Calculated properties

Formula; System; Functional; Remark; Result
freestanding HfO2 membrane with (001) faces and 4 cation layers, derived from the polar oIII polymorph (Pca2_1); polar axis c, in-plane lattice relaxed, with areas as cut, bare, faces named by its polarization as cut; r²SCAN+rVV10; "not checked against measurements; the film left that phase as it relaxed, and what it became depends on the search"; "slab energy in excess of the bulk crystal divided by the total area of both surfaces 1.478 J/m^2; energy measured from that of the bulk P21/c monoclinic structure 649.1 meV per cation; vacuum level offset ΔE_vac (positive polar face minus negative polar face) 0.00 eV"
freestanding Hf0.5Zr0.5O2 membrane with (112) faces and 7 cation layers, derived from the tetragonal P42/nmc polymorph; indexed on a 3.6 × 3.6 × 5.2 Å cell, Hf and Zr in alternate planes, bare; r²SCAN+rVV10; "not checked against measurements; the film left that phase as it relaxed, and what it became depends on the search"; "slab energy in excess of the bulk crystal divided by the total area of both surfaces 1.902 J/m^2; energy measured from that of the bulk P21/c monoclinic structure 716.9 meV per cation; absolute vacuum-level difference between the two surfaces 0.01 eV"
freestanding ZrO2 membrane with (111) faces and 3 cation layers, derived from the polar oIII polymorph (Pca2_1); polar axis c, with 4 H2O taken up on each face per 46 Å² cell; one-shot HSE06 on r²SCAN+rVV10 orbitals and geometries; "not checked against measurements; includes the effect of the field from its faces' net charge"; "surface excess energy per unit area relative to the parent crystal and gaseous H2O at 0 K, averaged over both sides -0.164 J/m^2; relative energy ΔE taking the bulk m-phase (P21/c) and isolated H2O at 0 K as zero -15.8 meV per cation"